r2SCAN run on PtLa3 (No. 62) finished: D(E_F) with spin-orbit interaction = 0.90 per eV per atom, atomisation energy per atom including spin-orbit effects = 4.86 eV per atom
r2SCAN run on V2FeRuSb2 (Pm) finished: D(E_F) with spin-orbit interaction = 0.07 per eV per atom
r2SCAN run on CuPt2Mg (No. 123) finished: D(E_F) with spin-orbit interaction = 0.45 per eV per atom, atomisation energy per atom including spin-orbit effects = 4.52 eV per atom
r2SCAN run on Pt4Pr3 (No. 148) finished: D(E_F) with spin-orbit interaction = 0.47 per eV per atom